formula, symmetry, system, functional, remark, result
Ti3GeO8, No. 6, uniaxial strain ∥ [010]: -2%, PET-OMAD-S (machine-learned potential), -, E(ε) − E(0) 2.171 meV per atom; axial stress under uniaxial loading (tensile positive) -1.976 GPa
Cs2YAgF6, Fm-3m, +4.5% biaxial strain in the (110) plane, AM05, doubtful, hole effective mass (harmonic mean over directions) 2.281 m₀
Na2TaNbO6, No. 146, (0001) in-plane biaxial strain of +1%, HSE06@PBE, -, theoretical energy gap 4.61 eV
EuIr4P4, No. 137, -, PBE+U, -, enthalpy of formation -0.48 eV per atom
ordered Si0.5Ge0.5, No. 6, -, PET-OMat-S (machine-learned potential), -, bulk elastic modulus 72 GPa
TiPdSi2, No. 26, -, PET-OMat-S (machine-learned potential), -, V/N 15.0 A^3/atom
Ti2CO, P-6m2, -, MS2, -, density of states N(E) averaged over approximately E_F ± 0.2 eV 0.365 states/eV per atom; mean Fermi velocity ⟨v_F⟩ 3.048 10⁵ m/s
Pb3ZrSn2O9, P4mm, -, GGA-PBEsol, -, effective mass of electrons 0.37 m₀